Computed values

| formula | case | functional | remark | result |
|---|---|---|---|---|
| β-Si3N4(0001) with 6.0 NH2 and 6.0 NH per nm² | reaction N-Hf(NH2)2(NEtMe)* + NH3 → N-Hf(NH2)3* + HNEtMe (co-reactant's ligand exchange; following N-H* + Hf(NEtMe)4 → N-Hf(NEtMe)3* + HNEtMe and then N-Hf(NEtMe)3* + NH3 → N-Hf(NH2)(NEtMe)2* + HNEtMe and then N-Hf(NH2)(NEtMe)2* + NH3 → N-Hf(NH2)2(NEtMe)* + HNEtMe; the grafted Hf is bonded to one NH and one NH2 of the surface), 1.50 nm² cell | r2SCAN+rVV10 | - | transition-state interatomic distance of the H–N bond made in the reaction 1.29 angstrom; transition-state interatomic distance of the Hf–N bond made in the reaction 2.33 angstrom; R(N-H) in the transition-state geometry, bond broken 1.31 angstrom; R(Hf-N) in the transition-state geometry, bond broken 2.26 angstrom; minimum possible magnitude of the imaginary frequency at the saddle point 1166 cm-1 |
| amorphous Ta2O5 with 4.7 OH per nm² | reaction C6H6N* + H2 → aniline + H* at a full inhibitor layer of aniline (bound by aniline + OH* → C6H6N* + H2O; 3.9 per nm²), 1.27 nm² cell | r2SCAN+rVV10 | one patch of a glass that a learned potential made; the slab has a lower form | d_TS(H–N) of the bond formed in the reaction 1.46 angstrom; d_TS(H–Ta) of the bond formed in the reaction 1.98 angstrom; H-H distance at the transition state, for a bond that the reaction breaks 0.88 angstrom; N-Ta interatomic distance at the TS geometry (shorter of two bonds broken in the reaction) 2.22 angstrom; longer of the two scissile N–Ta bond lengths in the TS geometry 3.53 angstrom; lower bound on the saddle-point imaginary frequency 491 cm-1 |
| hydroxylated monoclinic ZrO2(001), with 7.5 bridging OH per nm² | reaction O-H* + HfCp(NMe2)3 → O-Hf(C5H5)(NMe2)2* + HNMe2 (first ligand exchange), 1.07 nm² cell | r2SCAN+rVV10 | crowded by its periodic images | TS bond length of the new H-N bond 1.47 angstrom; TS bond length of the new Hf-O bond 2.36 angstrom; saddle-point distance R(O···H) of the bond broken in the reaction 1.11 angstrom; saddle-point distance R(Hf···N) of the bond broken in the reaction 2.19 angstrom; lower limit on ν_i of the TS imaginary mode 245 cm-1 |
| hydroxylated HfO₂ (monoclinic) (1̄11), 2.3 terminal + 2.3 bridging OH/nm^2 | reaction O-H* + SiMe3(NEt2) → O-SiMe3* + HNEt2 (first ligand exchange), 1.31 nm² cell | r2SCAN+rVV10 | - | transition-state interatomic distance of the H–N bond made in the reaction 1.03 angstrom; transition-state interatomic distance of the Si–O bond made in the reaction 2.14 angstrom; R(O-H) in the transition-state geometry, bond broken 2.15 angstrom; R(Si-N) in the transition-state geometry, bond broken 1.93 angstrom; minimum possible magnitude of the imaginary frequency at the saddle point 90 cm-1 |
| pristine TiN(100) | reaction hexyne → C6H9* + H* (by C-H scission, with the H going to the surface's N; hexyne = 3-hexyne), 1.16 nm² cell | r2SCAN+rVV10 | - | d_TS(H–N) of the bond formed in the reaction 1.26 angstrom; C–H separation at the saddle point for the bond that breaks 1.47 angstrom; lower bound on the saddle-point imaginary frequency 1164 cm-1 |
| SiO₂(101) surface (α-cristobalite) bearing 4.9 OH/nm² as single silanols | reaction O-Hf(NEtMe)3* + tBuOH → O-Hf(NEtMe)2(OtBu)* + HNEtMe (co-reactant's ligand exchange; following O-H* + Hf(NEtMe)4 → O-Hf(NEtMe)3* + HNEtMe; the grafted Hf is bonded to one O and one OH of the surface), 1.63 nm² cell | r2SCAN+rVV10 | - | transition-state interatomic distance of the H–N bond made in the reaction 1.55 angstrom; transition-state interatomic distance of the Hf–O bond made in the reaction 2.32 angstrom; R(O-H) in the transition-state geometry, bond broken 1.06 angstrom; R(Hf-N) in the transition-state geometry, bond broken 2.14 angstrom; minimum possible magnitude of the imaginary frequency at the saddle point 48 cm-1 |
| amorphous InGaZnO₄ with 6.9×10¹⁴ OH/cm² | reaction O-Sn(iPr)(NMe2)2* + H2O → O-Sn(iPr)(NMe2)(OH)* + HNMe2 (co-reactant's ligand exchange; following O-H* + Sn(iPr)(NMe2)3 → O-Sn(iPr)(NMe2)2* + HNMe2; the grafted Sn is bonded to two O of the surface), 1.16 nm² cell | r2SCAN+rVV10 | one patch of a glass that a learned potential made | transition-state interatomic distance of the H–N bond made in the reaction 1.28 angstrom; transition-state interatomic distance of the Sn–O bond made in the reaction 2.57 angstrom; R(O-H) in the transition-state geometry, bond broken 1.24 angstrom; R(Sn-N) in the transition-state geometry, bond broken 2.24 angstrom; minimum possible magnitude of the imaginary frequency at the saddle point 862 cm-1 |
| hydroxylated rutile SnO2(110), with 4.7 terminal OH and 4.7 bridging OH per nm² | reaction O-H* + SiMe3(NMe2) → O-SiMe3* + HNMe2 (SiMe3(NMe2) = (dimethylamino)trimethylsilane), 1.29 nm² cell | r2SCAN+rVV10 | sensitive to the slab's thickness | d_TS(H–N) of the bond formed in the reaction 1.02 angstrom; d_TS(Si–O) of the bond formed in the reaction 1.82 angstrom; O–H separation at the saddle point for the bond that breaks 1.86 angstrom; Si–N separation at the saddle point for the bond that breaks 2.40 angstrom; lower bound on the saddle-point imaginary frequency 113 cm-1; ZPE contribution to the energy of the transition state measured from the separated reactants 0.14 eV |
| bixbyite In₂O₃(111) with a bridging hydroxyl coverage of 3.4 OH/nm² | reaction O-H* + O-Sn(NMe2)3* → (O)2Sn(NMe2)2* + HNMe2 (later ligand exchange; following O-H* + Sn(NMe2)4 → O-Sn(NMe2)3* + HNMe2; the grafted Sn is bonded to one O of the surface), 1.78 nm² cell | r2SCAN+rVV10 | the saddle covers only a later part of the step | transition-state interatomic distance of the H–N bond made in the reaction 1.02 angstrom; transition-state interatomic distance of the Sn–O bond made in the reaction 2.53 angstrom; R(O-H) in the transition-state geometry, bond broken 3.92 angstrom; R(In-N) in the transition-state geometry, bond broken 5.59 angstrom; R(Sn-N) in the transition-state geometry, bond broken 2.40 angstrom; minimum possible magnitude of the imaginary frequency at the saddle point 67 cm-1 |
| a-Si₂N₂O with NH₂, OH and NH surface densities of 1.7, 3.4 and 3.4 nm⁻² | reaction Ge2H6 → Ge2H5* + H* (with the H going to the surface's N or O, opening one of the surface's Si-N bonds), 1.18 nm² cell | r2SCAN+rVV10 | an unconfirmed saddle; one patch of a glass that a learned potential made; the saddle may be that of another motion; the slab has a lower form | d_TS(H–N) of the bond formed in the reaction 1.03 angstrom; d_TS(Ge–Si) of the bond formed in the reaction 3.54 angstrom; Ge–H separation at the saddle point for the bond that breaks 2.73 angstrom; N–Si separation at the saddle point for the bond that breaks 1.88 angstrom; lower bound on the saddle-point imaginary frequency 32 cm-1 |
| Si(100)-(2×1):H with one H per dimer atom | reaction Si-H* + Hf(NEtMe)4 → Si-Hf(NEtMe)3* + HNEtMe (Hf(NEtMe)4 = tetrakis(ethylmethylamido)hafnium), 1.18 nm² cell | r2SCAN+rVV10 | crowded by its periodic images | d_TS(H–N) of the bond formed in the reaction 1.33 angstrom; d_TS(Hf–Si) of the bond formed in the reaction 4.51 angstrom; Si–H separation at the saddle point for the bond that breaks 1.82 angstrom; Hf–N separation at the saddle point for the bond that breaks 2.18 angstrom; lower bound on the saddle-point imaginary frequency 941 cm-1; ZPE contribution to the energy of the transition state measured from the separated reactants 0.01 eV |
| clean iridium (111) surface | reaction NMe2* + H* → HNMe2 (ligand's removal by adsorbed hydrogen; following HNMe2 → NMe2* + H*), 1.02 nm² cell | r2SCAN+rVV10 | - | transition-state interatomic distance of the H–N bond made in the reaction 1.64 angstrom; TS bond length r(H–Ir), shortest of 3 bonds broken in the reaction 1.69 angstrom; TS bond length r(H–Ir), longest of 3 bonds broken in the reaction 2.92 angstrom; R(N-Ir) in the transition-state geometry, shorter of the two bonds broken 2.03 angstrom; R(N-Ir) in the transition-state geometry, longer of the two bonds broken 3.64 angstrom; minimum possible magnitude of the imaginary frequency at the saddle point 878 cm-1 |